Crystal	System	Functional	Remark	Change in ionisation energy from the bare film (from the bulk band edge, mean of both faces) [eV]
freestanding (100)-oriented HfO2 thin film 6 cation layers thick, cut from the ferroelectric orthorhombic Pca2_1 phase	P ∥ c, 2 HCl(ads) per face, 25 Å² cell	one-shot HSE06 on r2SCAN+rVV10 orbitals and geometries	not checked against measurements; sensitive to the arrangement of H	0.76
a free-standing (010) film of 6 cation layers cut from monoclinic (P21/c) Hf0.5Zr0.5O2	Hf and Zr in alternate planes, with 2 HF taken up on each face per 27 Å² cell	one-shot HSE06 on r2SCAN+rVV10 orbitals and geometries	not checked against measurements; sensitive to the arrangement of H	-0.58
a free-standing (010) film of 6 cation layers cut from polar orthorhombic (Pca21) ZrO2	polar axis c, with 1 HCl taken up on each face per 27 Å² cell	one-shot HSE06 on r2SCAN+rVV10 orbitals and geometries	not checked against measurements; sensitive to the arrangement of H	0.63